Task: estimate the N12-SX result for the beryllium cadmium sulfide BeCd2S3 [P-3m1].
Answer: calculated minimum direct energy gap 1.956 eV